First-principles data

| Formula | System | Method | Remark | Work function φ [eV] |
|---|---|---|---|---|
| HfSnS2Se2 | sheet, uniaxially strained by +1.5% along a shortest lattice vector | DFT-PBE | doubtful | 5.99 |
| HfMoSe4 | sheet | DFT-PBE | - | 5.62 |
| ZrTiSe4 | sheet | AM05 | - | 5.29 |
| Ge2MnS4 | sheet | DFT-PBEsol | doubtful | 5.66 |
| ZrVS4 | sheet | DFT (LDA) | - | 5.92 |
| SnMoSe4 | sheet, uniaxial strain ε_yy = +0.8%, y in-plane and ⊥ shortest lattice vector | DFT (LDA) | - | 5.39 |
| NbWTe4 | sheet, +3% uniaxial strain along the shortest lattice vector, other dimensions fixed | revPBE | - | 4.83 |
| FeBr2 | sheet | DFT (r2SCAN) | - | 5.28 |